Task: estimate the DFT-r2SCAN result for MnNb$_2$Ta (space group P4/mmm, no. 123).
Answer: DOS(E$_F$) (with SOC) 1.06 per eV per atom and cohesion energy calculated with SO coupling 5.81 eV/atom